r²SCAN predicts that InGa3N4 [P-43m] has a position of the strongest infrared absorption band of 516 cm^-1, an infrared intensity I_IR of the strongest IR-active phonon of 7414 km/mol, a ΣI_IR of 7463 km/mol and a frequency of the highest polar LO mode of 688 cm^-1.
r²SCAN predicts that Zn3O(SO4)2 [P21/m] has a position of the strongest infrared absorption band of 1198 cm^-1, an infrared intensity I_IR of the strongest IR-active phonon of 1351 km/mol, a ΣI_IR of 8903 km/mol and a frequency of the highest polar LO mode of 1301 cm^-1.
r²SCAN+U and HSE06 gives monoclinic CrF2 [P21/c, monoclinic] a position of the strongest infrared absorption band of 485 cm^-1, an infrared intensity I_IR of the strongest IR-active phonon of 274 km/mol, a ΣI_IR of 734 km/mol and a frequency of the highest polar LO mode of 621 cm^-1.
r²SCAN+rVV10 and r²SCAN gives orthorhombic SrCaMgSbP [Cmc21, orthorhombic] a position of the strongest infrared absorption band of 312 cm^-1, an infrared intensity I_IR of the strongest IR-active phonon of 422 km/mol, a ΣI_IR of 2017 km/mol and a frequency of the highest polar LO mode of 346 cm^-1.
r²SCAN+U+rVV10 and HSE06 gives chalcophanite (ZnMn3O7·3H2O) a position of the strongest infrared absorption band of 460 cm^-1, an infrared intensity I_IR of the strongest IR-active phonon of 5108 km/mol, a ΣI_IR of 19139 km/mol and a frequency of the highest polar LO mode of 3590 cm^-1.
r²SCAN+rVV10 and r²SCAN predicts that orthorhombic K2AgVS4 [Fddd, orthorhombic] has a position of the strongest infrared absorption band of 452 cm^-1, an infrared intensity I_IR of the strongest IR-active phonon of 599 km/mol, a ΣI_IR of 1532 km/mol and a frequency of the highest polar LO mode of 483 cm^-1.
r²SCAN+U and HSE06 gives CaNi(CO3)2 [R-3] a position of the strongest infrared absorption band of 1411 cm^-1, an infrared intensity I_IR of the strongest IR-active phonon of 6141 km/mol, a ΣI_IR of 7778 km/mol and a frequency of the highest polar LO mode of 1574 cm^-1.
r²SCAN predicts that rhombohedral LaZr3F15 [R3m, rhombohedral] has a position of the strongest infrared absorption band of 541 cm^-1, an infrared intensity I_IR of the strongest IR-active phonon of 1776 km/mol, a ΣI_IR of 8701 km/mol and a frequency of the highest polar LO mode of 659 cm^-1.
r²SCAN+U and HSE06 gives orthorhombic SrCaCrF7 [Pnma, orthorhombic] a position of the strongest infrared absorption band of 491 cm^-1, an infrared intensity I_IR of the strongest IR-active phonon of 546 km/mol, a ΣI_IR of 2794 km/mol and a frequency of the highest polar LO mode of 636 cm^-1.
r²SCAN predicts that orthorhombic YMgInS4 [Imma, orthorhombic] has a position of the strongest infrared absorption band of 220 cm^-1, an infrared intensity I_IR of the strongest IR-active phonon of 862 km/mol, a ΣI_IR of 3659 km/mol and a frequency of the highest polar LO mode of 380 cm^-1.
r²SCAN+U and HSE06 gives orthorhombic Y3WO7 [C2221, orthorhombic] a position of the strongest infrared absorption band of 280 cm^-1, an infrared intensity I_IR of the strongest IR-active phonon of 2224 km/mol, a ΣI_IR of 12147 km/mol and a frequency of the highest polar LO mode of 836 cm^-1.
r²SCAN gives orthorhombic CsIOF4 [Pnma, orthorhombic] a position of the strongest infrared absorption band of 468 cm^-1, an infrared intensity I_IR of the strongest IR-active phonon of 462 km/mol, a ΣI_IR of 1564 km/mol and a frequency of the highest polar LO mode of 900 cm^-1.
r²SCAN+U predicts that calcium-ferrite-type CaCo2O4 has a position of the strongest infrared absorption band of 606 cm^-1, an infrared intensity I_IR of the strongest IR-active phonon of 980 km/mol, a ΣI_IR of 3549 km/mol and a frequency of the highest polar LO mode of 704 cm^-1.
r²SCAN gives FeB2 [Pnma] a position of the strongest infrared absorption band of 554 cm^-1, an infrared intensity I_IR of the strongest IR-active phonon of 1857 km/mol, a ΣI_IR of 6628 km/mol and a frequency of the highest polar LO mode of 947 cm^-1.
r²SCAN gives tetragonal Ba2SeO5 [I4mm, tetragonal] a position of the strongest infrared absorption band of 483 cm^-1, an infrared intensity I_IR of the strongest IR-active phonon of 1378 km/mol, a ΣI_IR of 3580 km/mol and a frequency of the highest polar LO mode of 830 cm^-1.
r²SCAN+U and HSE06 gives monoclinic Sr2Ti6O13 [C2/m, monoclinic] a position of the strongest infrared absorption band of 603 cm^-1, an infrared intensity I_IR of the strongest IR-active phonon of 5245 km/mol, a ΣI_IR of 33629 km/mol and a frequency of the highest polar LO mode of 920 cm^-1.